crystal; symmetry; case; method; remark; result
C2P2TiV3; P3m1, trigonal; -; DFT-LDA; doubtful: it includes the strain energy of another functional's geometry; formation energy per atom -0.90 eV per atom
Co7V; P-6m2, hexagonal; neutral antisite vanadium on the Co sublattice (site 2 of 3), 24-atom host supercell, V-rich regime; r²SCAN; doubtful; defect formation enthalpy ΔHf 0.52 eV
BaIn3Mg; -; (100)-cut slab, ≈7 Å thick, In → Tl substitution at the outermost In sites; GGA-PBEsol; -; "mean nearest-neighbor separation 3.080 angstrom; thickness between the outermost atoms 5.798 angstrom; first-neighbor distance from a substitutional site to the film's host atoms 2.905 angstrom"
Bi2S4Sr; Cmcm, orthorhombic; As replacing S (next to 4 Bi), 12.5% As-doped; r²SCAN; -; "net μ_spin per cell 1 μB; largest single-site spin moment (m_max) 0.597 μB"